First-principles data

Ag2BeSnTe4 (I-42m) / r2SCAN+rVV10 / states at Fermi level with spin-orbit coupling 0.07 per eV per atom
monazite-type strontium selenate, yttrium-on-strontium substitution / r2SCAN with HSE06 band edges / emission width at 300 K (hole capture at charge -1) 0.74 eV
Mg0.5Zn0.5WO4 (P2/c), random-alloy phase / r2SCAN / mixing energy -0.3 meV/atom / interaction parameter -0.007 eV per shared site / density 7.40 g/cm³ / volume above Vegard's law 0.0 %
Ga3AlO6 (R-3), (01-12) surface, ending in 2 O over 2 Ga / r2SCAN / outer atoms move out from slab middle (O) 0.13 Å